According to hybrid DFT (HSE06), an Al vacancy near the interface of Al0.5Ga0.5N strained in-plane to the GaN(0001) lattice (4.1 Å into Al0.5Ga0.5N from interface 1, Ga-face (0001) GaN against Al0.5Ga0.5N, site bonded to 4 N) (remark: one site in one model; a metastable level; the defect moves or rebonds away from this site; not converged with the cell's size; this method missed its lab check; includes rebonding) has a vertical CTL from q = +3 to q = +2 with respect to the GaN VBM of 2.17 eV, a Franck-Condon shift in the final state of the +3 → +2 charge transition of 1.08 eV, a vertical CTL from q = +2 to q = +3 with respect to the GaN VBM of -0.06 eV, a Franck-Condon shift in the final state of the +2 → +3 charge transition of 1.15 eV and a mass-weighted displacement ΔQ between charge states +3 and +2 of 4.1 amu^½ Å. At the hybrid DFT (HSE06) level, oxygen vacancy near the Al2SiO5/GaN(0001) interface (1.5 Angstrom into the amorphous Al2SiO5 layer from interface 2, the N-face (000-1) GaN/Al2SiO5 interface, site bonded to 2 Al, 1 Si) (remark: one site in one model; a metastable level; this method missed its lab check; includes rebonding) shows a vertical CTL from q = +1 to q = 0 with respect to the GaN VBM of 3.74 eV, a Franck-Condon shift in the final state of the +1 → 0 charge transition of 1.67 eV, a vertical CTL from q = 0 to q = +1 with respect to the GaN VBM of 0.23 eV, a Franck-Condon shift in the final state of the 0 → +1 charge transition of 1.85 eV and a mass-weighted displacement ΔQ between charge states +1 and 0 of 12.2 amu^½ Å.